Computed values

β-gallia (C2/m), Ca–Si defect pair (Ca_Ga–Si_Ga), q = 0, 6-fold and 4-fold coordinated Ga sites, host Ga–O bond lengths 1.94–2.07 Å and 1.84–1.87 Å, respectively by r2SCAN → Ga Bader charge (one atom, 4.2 Å from the defect center) 2.00 e, O Bader charge (one atom, 4.9 Å from the defect center) -1.30 e
wurtzite GaN (P63mc), Al on Ga's site next to interstitial Li, charge +1 by r2SCAN → average Bader charge of 3 Ga atoms 3.8 Å from the defect center 1.58 e
OH-terminated amorphous InGaZnO4 (6.9 OH nm⁻²), surface Ga atom (bonded to 3 O, and to N of the adsorbate; 1.1 Å below the adsorbate-free surface's top heavy atom) beside intact adsorbed SiH2(NHtBu)2, coverage 0.43 × 10¹⁴ cm⁻² by r2SCAN on r2SCAN+rVV10 geometries (remark: one small patch, and a learned potential made the glass; the surface is metastable, as it has a lower form; a bond of the surface opens) → Q_Bader of Ga (ground state) 1.84 e, final-state Bader charge of Ga, including the core-hole charge 2.21 e